Simulation summary

formula; symmetry; functional; bulk modulus B0 [GPa]
Zr6GeSb2; P-62c; PET-MAD-S 1.6 (machine-learned potential); 116
Ge2MoNb2; No. 127; r2SCAN meta-GGA; 197
CoGeMn2; No. 216; PET-OMat-S (machine-learned potential); 227
InAg6Al; P4/mmm; GGA-PBEsol; 111